Simulation summary

1. tetragonal BiSc₂O₂ [#139]: r²SCAN shear elastic modulus 36 GPa, Young's modulus 94 GPa
2. tetragonal MgHgCd₂Te₄ [#121]: r2SCAN+rVV10 shear elastic modulus 13 GPa, Young's modulus 36 GPa
3. orthorhombic Mg₇CrMo₁₆O₃₂ [#23]: r2SCAN+U shear elastic modulus 42 GPa, Young's modulus 117 GPa
4. tetragonal Ba₂TeF₂ [#139]: r2SCAN+rVV10 shear elastic modulus 23 GPa, Young's modulus 58 GPa
5. monoclinic Fe₂CoAl₄ [#12]: r²SCAN shear elastic modulus 73 GPa, Young's modulus 182 GPa
6. Li2BaP2 [I4/mmm]: r²SCAN shear elastic modulus 42 GPa, Young's modulus 98 GPa
7. monoclinic Gd₂Os₃B₅ [#5]: r²SCAN shear elastic modulus 85 GPa, Young's modulus 220 GPa
8. rhombohedral SrHf₄Se₈ [#166]: r²SCAN shear elastic modulus 26 GPa, Young's modulus 63 GPa
9. monoclinic RbBeBr₃ [#12]: r2SCAN+rVV10 shear elastic modulus 8 GPa, Young's modulus 21 GPa
10. zircon-type LuVO₄: r²SCAN shear elastic modulus 58 GPa, Young's modulus 155 GPa
11. InSbS4 [I-4]: r2SCAN+rVV10 shear elastic modulus 10 GPa, Young's modulus 26 GPa
12. DyS2 [P4/nmm]: r²SCAN shear elastic modulus 49 GPa, Young's modulus 126 GPa
13. orthorhombic LuInO₃ [#73]: r2SCAN+rVV10 shear elastic modulus 64 GPa, Young's modulus 170 GPa
14. orthorhombic Cu₅Ge₂ [#63]: r²SCAN shear elastic modulus 25 GPa, Young's modulus 72 GPa
15. tetragonal Pd₃Zn [#139]: r²SCAN shear elastic modulus 41 GPa, Young's modulus 114 GPa
16. tetragonal Sc₉As₅O₅ [#85]: r2SCAN+rVV10 shear elastic modulus 44 GPa, Young's modulus 118 GPa